{"formula": "N34 Sc39", "sg": "No. 164", "xc": "r²SCAN", "mean atomic volume [Å3/atom]": 12.3}
{"formula": "Al13 Cu2 Ge2 Ni12", "sg": "No. 164", "xc": "r²SCAN", "mean atomic volume [Å3/atom]": 12.3}
{"formula": "CsNb30C15O6", "sg": "Cm", "xc": "r²SCAN", "mean atomic volume [Å3/atom]": 14.6}
{"formula": "Cu2SiSe3", "sg": "Imm2", "xc": "r²SCAN+rVV10", "mean atomic volume [Å3/atom]": 20.4}
{"formula": "Co2 Li3 Mn3 O8", "sg": "No. 42", "xc": "r²SCAN+U", "mean atomic volume [Å3/atom]": 9.4}
{"formula": "Mn7Si2B6", "sg": "Pmmn", "xc": "r²SCAN", "mean atomic volume [Å3/atom]": 8.9}
{"formula": "NH4Mo6S12·3NH3", "sg": "No. 1", "xc": "r²SCAN+rVV10", "mean atomic volume [Å3/atom]": 14.3}
{"formula": "PtGeO3", "sg": "Pnma", "case": "no spin", "xc": "r²SCAN+U", "mean atomic volume [Å3/atom]": 11.7}
{"formula": "Mo3 N6 Ti2", "sg": "No. 193", "xc": "r²SCAN", "mean atomic volume [Å3/atom]": 10.2}
{"formula": "Po3 Zr1", "sg": "No. 11", "xc": "r²SCAN+D4", "mean atomic volume [Å3/atom]": 32.7}
{"formula": "Mo3 Tc1 V4", "sg": "No. 47", "xc": "r²SCAN", "mean atomic volume [Å3/atom]": 14.5}
{"formula": "As1 Ge1 Hf2 Ir1 Lu1", "sg": "No. 59", "xc": "r²SCAN", "mean atomic volume [Å3/atom]": 19.8}